Simulation summary

BN (boron nitride), primary N recoil, hexagonal BN structure, bonded to 3 B, 192-atom cell at 0 K, at r2SCAN+rVV10's lattice, kicked about 3° off [10-10], 57° from pointing at a bonded neighbour, on a line that passes 0.1 Å from the B atom 2.9 Å ahead, one trajectory after a recoil of 32.6 eV / PBEsol on r²SCAN geometries (remark: not checked against measurements) / energy stored in the relaxed damage 9.43 eV
zircon-type hafnium orthosilicate, N_{O}–P_{Si}, charge -1, spin 1/2, about C1 symmetry, nucleus: P with 3 O at 1.55 to 1.58 Å and 1 N at 1.56 Å, part of the defect, 3.65 Å from the atom with the most spin / PBEsol on HSE06 geometries (remark: this charge is never the stable one; not a gapped ground state in this method; the isotropic part lacks core polarization; in a test radical the isotropic part was over 25% off the all-electron value) / isotropic ³¹P hyperfine coupling a 6.82 MHz / axial ³¹P hyperfine coupling b (A∥ = a + 2b) 4.48 MHz
aluminum (111) (clean starting surface, added chlorine coverage 3.6 nm⁻²), recoil ejection of AlCl from the surface, kick along the outward normal to the group fragment of 1 Al and 1 Cl as a whole with ligands that it shared with its neighbours, which has 8 Al-Al and 1 Cl-Al bonds to the surface and whose Al lies 3.55 Å below the highest atom, 0.83 nm² cell at 0 K, one trajectory after a recoil of 4.001 eV / r²SCAN molecular dynamics / rise of the fragment of 1 Al and 1 Cl (at 15.56 fs) 0.54 Å / rise of the fragment of 1 Al and 1 Cl (at 31.5 fs) 1.05 Å / rise of the fragment of 1 Al and 1 Cl (at 47.99 fs) 1.52 Å / rise of the fragment of 1 Al and 1 Cl (at 69.96 fs) 2.05 Å / rise of the fragment of 1 Al and 1 Cl (at 93.29 fs) 2.52 Å / rise of the fragment of 1 Al and 1 Cl (at 124.46 fs) 3.03 Å
cubic HfN (hafnium mononitride) (space group Fm-3m), vacancy-mediated Ir diffusion, at a Hf lattice site with a paired Hf vacancy, rich limits bounded by the pure elements or by spontaneously forming vacancies, no competing compounds included / PBEsol on r²SCAN geometries (remark: the same calculation in r2SCAN missed its lab check; diffusion in real samples may be far faster) / activation energy of diffusion with equilibrium vacancies (Hf-rich) 4.69 eV / activation energy of diffusion with equilibrium vacancies (N-rich) 2.79 eV
entrance-channel complex of the gas-phase Zn(C2H5)2 + O → Zn(CH3CH)(C2H5) + OH abstraction, triplet multiplicity / PBE0-D3(BJ)//ωB97X-D3(BJ) (remark: not checked against measurements) / enthalpy at 298 K relative to the separated reactants -121.8 kJ/mol
α-aluminum oxide (space group R-3c), Ga_{Al}–V_{Al}, charge 0, spin 3/2, about C1 symmetry, nucleus: O with 4 Al at 1.86 to 2.07 Å, 4.82 Å from the atom with the most spin / PBEsol on HSE06 geometries (remark: a state with opposed spins is lower; the ground state is unsure) / isotropic ¹⁷O hyperfine coupling a -7.88 MHz / axial ¹⁷O hyperfine coupling b (A∥ = a + 2b) -8.27 MHz / quadrupole coupling eQVzz/h of ¹⁷O 3.25 MHz / net spin on the atom (in its Voronoi cell) 0.151 electrons
yttrium-doped HfO2 in the polar Pca2_1 phase, Y on 6.25% of cation sites with compensating V_O on 1.56% of O sites, film constrained in plane to the (111) net of the polar phase, biaxially strained by -2%, own lowest-energy orientation, alloy modeled by one Hf30Y2O63 SQS / DFT (LDA) (remark: not checked against measurements) / shortest edge of the pseudocubic cell 4.968 Å / middle edge of the pseudocubic cell 4.997 Å / longest edge of the pseudocubic cell 5.146 Å
HfO2 + 6.25 at.% Gd (cation basis), orthorhombic Pbca, antipolar, with 1.56% of O sites empty to balance the dopant charge, film constrained in plane to the (001) net of the polar phase, biaxially strained by -1%, own lowest-energy orientation, alloy modeled by one Hf30Gd2O63 SQS / DFT-PBEsol (remark: not checked against measurements; 4f levels left out) / theoretical band gap (counting any defect levels) 3.98 eV
monoclinic hafnia (space group P2_1/c), Y_{Hf}–Zr_{Hf}, charge 0, spin 1/2, about C1 symmetry, nucleus: Zr with 7 O at 1.99 to 2.26 Å, part of the defect, 3.72 Å from the atom with the most spin / DD-PBE0 on HSE06 geometries (remark: the isotropic part is numerically unsure by about 3 MHz; the isotropic part lacks core polarization) / isotropic ⁹¹Zr hyperfine coupling a 0.46 MHz
AlN(10-10) (clean surface), Ti atom (in C6H18N3Ti; bonded to 3 N, and to 2 N of the surface) of the adsorbed product of the step Ti(NMe2)4 → Ti(NMe2)3* + NMe2*, θ = 1.08 nm⁻² / r²SCAN ΔSCF on r²SCAN+rVV10 geometries (remark: its lab check passed, but had no case like this; its calibration, in a metal, may not carry over; the product may have lower forms; less sure, as electrons probably drifted into a level that the hole pulls down; less sure for a transition metal in a compound) / core-level Ti 2p3/2 binding energy (from the vacuum level of the adsorbate-free surface, calibrated to one measured line) 461.40 eV
amorphous Ga-Zn mixed oxide with a molar Ga-to-Zn ratio of 5:1, Zn atom (bonded to 4 O; 3.52 Å from the defect) at an O vacancy with one H 2.1 Å away (charge -1; as H on metal; the missing O was bonded to 3 Ga; the metals nearest to the vacant site are Ga at 1.5 Å, Ga at 1.7 Å, Ga at 2.5 Å, Ga at 3.5 Å and Zn at 3.5 Å) / DFT-r2SCAN (remark: not checked against measurements; a learned potential made the glass; metals trap two of the electrons; without the cell's charged background, about 0.2 eV higher per unit of positive charge; with the core hole its sign may differ) / initial-state Zn 1s binding-energy shift (relative to its element's mean in the defect-free film) 0.03 eV / initial-state Zn 1s binding-energy shift (relative to the same atom without the defect) -0.24 eV
interstitial O in non-crystalline In-Zn oxide of metal ratio In:Zn = 1:5, site stable as a peroxide at charge 0, O coordinated by In (2.16 Å) and In (2.21 Å), its partner O by Zn (1.97 Å) and Zn (2.00 Å) / DFT-r2SCAN (remark: a learned potential made the glass; not checked against measurements, and a related check on crystals missed; the RPA puts such levels lower in energy; one site in one model; includes a lasting rearrangement of the glass) / transition level below conduction band (0/-2) 0.77 eV
reduced-density amorphous SiO2, reaction Si-O + NH3 → Si-NH2 + H-O of one molecule with one Si-O bond, site selected as typical, Si–O distance 1.63 Å, first shell of 4 O for the attacked Si and 2 Si for the leaving O, Si–O–Si = 136° / r²SCAN+rVV10 (remark: this method missed its lab check on reaction energies; the glass is a bond-switching model) / free energy of reaction (each gas at 1 bar, 25 °C) 1.41 eV / free energy of reaction (each gas at 1 bar, 400 °C) 2.02 eV / free energy of reaction (each gas at 1 bar, 900 °C) 2.80 eV
interstitial H in amorphous In2O3 (in cells of 150 atoms), Fermi level at the conduction band minimum, against ½H2 / HISS (remark: a learned potential made the glass; not checked against measurements; some of its traps are shallow in r2SCAN, and may ionise in a larger cell) / standard deviation over sites of the formation energy (charge -1) 0.70 eV
the reaction 2 RuH2(PF3)4(g) + 3 SiCl4(g) + 4 H2(g) → Ru2Si3(s) + 8 PF3(g) + 12 HCl(g) / RPBE//rev-vdW-DF2 (remark: this method missed its lab check, putting depositions too far uphill) / electronic reaction energy 8.59 eV / reaction free energy with each gas at 1 bar (200 °C) -0.15 eV / reaction free energy with each gas at 1 bar (300 °C) -1.85 eV / reaction free energy with each gas at 1 bar (400 °C) -3.53 eV
the reaction Ru(EtCp)2* → Ru(cyclo[C(CHCH3)CHCHCHCH])(EtCp)* + H* on Al-terminated RuAl(100) precovered with 13.6 H per nm², 1.61 nm² cell / harmonic transition-state theory on rev-vdW-DF2 (remark: this method missed its lab check on clean surfaces' barriers; any barrier to entering the layer is left out; may be too fast, as any rise to the separated fragments isn't counted) / log10 of the reaction probability per collision from the gas (300 °C, if the layer doesn't block it) -0.7
clean Ge(111)-(2×2) with adatoms, reaction PCl3(g) → PCl2* + Cl* (dissociative adsorption; PCl2 goes to the Ge adatom and Cl to the Ge rest atom) at an adatom and the nearest rest atom (bare Ge and bare Ge), periodic surface cell, 1.66 nm² / r²SCAN+rVV10 (remark: not checked against measurements) / adsorption energy before reaction (negative if bound) -0.59 eV / reaction energy (from the separated reactants to the product) -1.64 eV
cubic Y2O3 (space group Ia-3), Zn on Y's site, charge -2, spin 1/2, on the Y site with 6 O at a mean 2.28 Å, about C1 symmetry / r²SCAN on HSE06 geometries (remark: this charge is never the stable one) / net spin on all the O atoms 0.39 electrons / net spin on all the Y atoms 0.27 electrons / net spin on all the Zn atoms 0.34 electrons
dissociation of adsorbed H2O into OH* and H* on the Ru/Si-terminated (110) surface of CsCl-type RuSi at an O precoverage of 13.4 nm⁻², cell cross-section 0.97 nm^2 / r²SCAN+rVV10//rev-vdW-DF2 (remark: the same calculation in rev-vdW-DF2 missed its lab check on clean surfaces' barriers; the layer has a lower arrangement that the search missed; the surface itself rearranges; the layer rearranges into a higher form than its reference, and a lower one may exist; may include a further rebuilding of the surface) / energy of the transition state less that on the clean surface, both relative to the gas -0.44 eV
gaseous W(C6H6)(CO)3, name: (benzene)tricarbonyltungsten / binary-encounter-Bethe (BEB) theory on G0W0 levels//ωB97X-D3(BJ) (remark: not checked against measurements) / total electron-impact ionization cross section at 50 eV 28.2 Å² / total electron-impact ionization cross section at 70 eV 29.9 Å² / total electron-impact ionization cross section at 100 eV 29.3 Å² / total electron-impact ionization cross section at 200 eV 23.6 Å² / total electron-impact ionization cross section at 500 eV 14.1 Å² / total electron-impact ionization cross section at 1000 eV 8.58 Å²
clean Rh(111) surface after uptake of 4.0 O atoms/nm², 0.75 nm^2 surface supercell / r²SCAN+rVV10 (remark: r2SCAN+rVV10's magnetism here may be an artefact) / mean Bader charge before the modification (surface Rh bonded to 1 O of the added atoms) -0.05 e / mean Bader charge after the modification (surface Rh bonded to 1 O of the added atoms) 0.23 e / mean length of the intact back bonds to Rh before the modification (surface Rh bonded to 1 O of the added atoms) 2.668 Å / mean length of the intact back bonds to Rh after the modification (surface Rh bonded to 1 O of the added atoms) 2.692 Å
hydroxylated (010) surface of β-Ga2O3 with terminal and bridging OH densities of 5.8 and 5.8 nm⁻², respectively, reaction OH* + phenol → OPh* + H2O (surface group's replacement), periodic surface cell, 1.37 nm² / rev-vdW-DF2//r²SCAN+rVV10 (remark: not checked against measurements) / adsorption energy before reaction (negative if bound) -0.90 eV / reaction energy (from the separated reactants to the separated products) -0.15 eV / reaction energy (from the separated reactants to the separated products, at the best site found) -0.31 eV / reaction energy (from the separated reactants to the adsorbed products, before desorption) -0.49 eV / desorption energy of the gaseous product 0.33 eV
zinc-blende CdS (space group F-43m), Ir on Cd's site / DFT-HSE06 / distance from the Ir atom to its nearest neighbour, S (charge +3) 2.20 Å / displacement of the Ir atom from the lattice site (charge +3) 0.03 Å / distance from the Ir atom to its nearest neighbour, S (charge +2) 2.26 Å / displacement of the Ir atom from the lattice site (charge +2) 0.08 Å / distance from the Ir atom to its nearest neighbour, S (charge +1) 2.29 Å / displacement of the Ir atom from the lattice site (charge +1) 0.01 Å
elementary step SiH3CH3* → CH3* + SiH3* on CoSi(100) (Co/Si termination) precovered with 1.9 Cp per nm², cell cross-section 1.56 nm^2 / harmonic transition-state theory on r²SCAN+rVV10//rev-vdW-DF2 (remark: the same calculation in rev-vdW-DF2 missed its lab check on clean surfaces' barriers; it may split as it lands; the slab's lower magnetic state isn't used) / log10 of the forward rate constant in s⁻¹ (200 °C) 0.3 / log10 of the forward rate constant in s⁻¹ (300 °C) 2.3 / log10 of the forward rate constant in s⁻¹ (400 °C) 3.8